Simulation summary

1. hafnium ditelluride (HfTe₂) (space group Fd-3m, no. 227): PET-OMAD-S (machine-learned potential) (remark: without LO-TO splitting) highest Γ-point phonon frequency 173 1/cm
2. NbVN₂ (space group P-6, no. 174): revPBE electronic density of states near the Fermi level (within about 0.4 eV) 0.171 states/eV per atom
3. PdNiGeSi (space group Pm, no. 6): RPBE electronic density of states near the Fermi level (within about 0.2 eV) 0.293 states/eV per atom
4. NiAs-type VS (space group P63/mmc): LDA (remark: doubtful: it includes the strain energy of another functional's geometry) enthalpy of formation -1.14 eV atom⁻¹ [observed: formation enthalpy -188 kJ/mol (B8, 298 K)]
5. Pb₂ZrGeN₄ (space group Cm, no. 8): HSE06 calculated minimum direct band gap 2.964 eV
6. W7Co (space group Im-3m): PET-OMat-S (machine-learned potential) polycrystalline longitudinal sound velocity 4.941 km s⁻¹, polycrystalline shear wave velocity 2.611 km s⁻¹, elastic Debye temperature θ_D 347.6 K
7. Bi2Se (space group P-3m1), +1% biaxial strain in the (0001) plane: rVV10 electronic density of states near the Fermi level (within about 0.4 eV) 0.600 states/eV per atom, average in-plane stress (tensile positive) 0.571 GPa
8. ordered PbS₀.₅Se₀.₅ (space group P4/mmm, no. 123): SevenNet-0 (machine-learned potential) ΔE (vs. Pmm2 phase) 0.32 meV per atom
9. Janus SnSSe (space group P3m1): PBE+D3(BJ) elastic tensor component C44 11.27 GPa
10. InGaAsSb (space group P3m1, no. 156): PET-OMat-S (machine-learned potential) (remark: without LO-TO splitting) highest Γ-point phonon frequency 225 1/cm
11. In₆Se₅S, atomically thin sheet, in-plane ε_xx = ε_yy = +2%: r2SCAN electron affinity 4.52 eV
12. V3CrO8 (space group Cmmm), +0.5% biaxial strain in the (001) plane: revPBE total magnetic moment per atom 0.42 μB/atom
13. K₃NaCu₄Mo₄N₈ (space group I-4m2, no. 119), at 6 gigapascals: r2SCAN electronic density of states near the Fermi level (within about 0.4 eV) 0.480 states/eV per atom
14. ordered W₀.₅Mo₀.₅Se₂, atomically thin sheet, uniaxial ΔL/L_0 = +0.75% along the in-plane direction orthogonal to a shortest lattice vector: HSE06@PBE electron affinity 3.27 eV
15. L12 TaCo₃: PBEsol (remark: without LO-TO splitting) highest Γ-point phonon frequency 267 1/cm
16. 2H-tungsten diselenide, uniaxial [0001] strain of -4.5%: PET-OMat-S+D3(BJ) (machine-learned potential) strain energy per atom 9.697 meV per atom, uniaxial stress (tension positive) -3.897 GPa